Simulation summary

Compound; Case; Method; Remark; Common logarithm of the desorption rate coefficient k_des in s⁻¹ at 200 °C; Common logarithm of the desorption rate coefficient k_des in s⁻¹ at 300 °C; Common logarithm of the desorption rate coefficient k_des in s⁻¹ at 400 °C
CpH adsorbed on Rh(111); -; detailed balance with unit sticking on rev-vdW-DF2; this method missed its lab check on binding energies; -6.0; -1.8; 1.1
CH2CCHCCH/Mo(111); -; detailed balance with unit sticking on r²SCAN+rVV10//rev-vdW-DF2; the same calculation in rev-vdW-DF2 missed its lab check on binding energies; -41.8; -31.0; -23.4
SiI3CH3 adsorbed on Si-terminated hexagonal MoSi2(10-11); -; detailed balance with unit sticking on rev-vdW-DF2; this method missed its lab check on binding energies; 10.5; 11.6; 12.4
Ru(C6H6)(tmm) adsorbed on Ru(0001); tmm: trimethylenemethane; detailed balance with unit sticking on r²SCAN+rVV10//rev-vdW-DF2; the same calculation in rev-vdW-DF2 missed its lab check on binding energies; -5.6; -1.8; 0.9
NH3/Ir(111); -; detailed balance with unit sticking on rev-vdW-DF2; this method missed its lab check on binding energies; 2.8; 4.9; 6.4